HSE06 on r²SCAN geometries gives an In atom (bonded to 5 O; 3.74 Å from the defect) at an O vacancy with one H 3.4 Å away (charge -1; as H on metal; the missing O was bonded to 3 In and 1 Ga; the metals nearest to the vacant site are In at 1.5 Å, In at 2.0 Å, Ga at 2.2 Å, In at 3.3 Å and Ga at 3.6 Å) in amorphous oxide of In and Ga in the atomic ratio 1:1 (remark: such values missed their lab check, which had only other elements; a learned potential made the glass; metals trap two of the electrons, and in HSE06 such forms are almost never as stable as charge +1) a nuclear quadrupole interaction constant C_Q(¹¹⁵In) of 144 MHz.

r2SCAN meta-GGA predicts that an In atom (bonded to 6 O; 2.82 Å from the defect) at interstitial H (charge +1; as a hydroxyl; nearest metals In at 2.6 Å, In at 2.7 Å, In at 2.8 Å, In at 2.9 Å and In at 2.9 Å) in non-crystalline In2O3 (remark: such values missed their lab check, which had only other elements; a learned potential made the glass) has a nuclear quadrupole interaction constant C_Q(¹¹⁵In) of 186 MHz and a η (EFG) of 0.77.

HSE06 on r²SCAN geometries gives an In atom (bonded to 6 O; 2.62 Å from the defect) at an O vacancy (charge +2; the missing O was bonded to 4 In; nearest metals In at 2.1 Å, In at 2.3 Å, In at 2.5 Å, In at 2.6 Å and In at 3.3 Å) in amorphous oxide of In and Zn in the atomic ratio 2:1 (remark: such values missed their lab check, which had only other elements; a learned potential made the glass) a nuclear quadrupole interaction constant C_Q(¹¹⁵In) of -223 MHz.

r²SCAN with semicore states gives an In atom (bonded to 6 O at 2.13 to 2.24 Å) in amorphous In-Ga-Zn-O (In:Ga:Zn = 3:1:1) (defect-free, quenched sample 6) (remark: such values missed their lab check, which had only other elements; a learned potential made the glass) a nuclear quadrupole interaction constant C_Q(¹¹⁵In) of 153 MHz.